DFT results

monoclinic MgTeO4 (P2/c)
functional: harmonic phonons in HSE06 (as a correction to r2SCAN's)
HSE06 mean phonon frequency ⟨ω⟩: 425 cm^-1
zero-point vibrational energy calculated with HSE06: 79.1 meV per atom
wavenumber of the softest cell-doubling phonon with the HSE06 hybrid functional (negative when imaginary): 92 cm^-1
HSE06 maximum phonon frequency ω_max: 868 cm^-1
HSE06 rms displacement of O along one axis at 0 K: 0.052 Å
HSE06 mean force constant of O: 270 N/m

orthorhombic VO (Pmmn)
functional: harmonic phonons in HSE06 (as a correction to r2SCAN's, with PBEsol+U's Born charges)
HSE06 mean phonon frequency ⟨ω⟩: 350 cm^-1
zero-point vibrational energy calculated with HSE06: 65.1 meV per atom
wavenumber of the softest cell-doubling phonon with the HSE06 hybrid functional (negative when imaginary): 137 cm^-1
HSE06 maximum phonon frequency ω_max: 621 cm^-1
HSE06 rms displacement of O along one axis at 0 K: 0.0515 Å
HSE06 mean force constant of O: 190 N/m